[HSE06 on r²SCAN geometries] InGaZnO₄ (amorphous, low density, 5.53 g/cm³), O atom (bonded to 1 In, 2 Ga and 1 Zn; 3.73 Å from the defect) at an O vacancy (charge 0; the missing O was bonded to 1 In and 2 Ga; nearest metals Ga at 1.6 Å, In at 1.7 Å, Ga at 2.5 Å, Zn at 3.0 Å and Ga at 3.5 Å) (remark: such values missed their lab check; a learned potential made the glass): electric quadrupole coupling constant C_Q of the O-17 nucleus = 2.12 MHz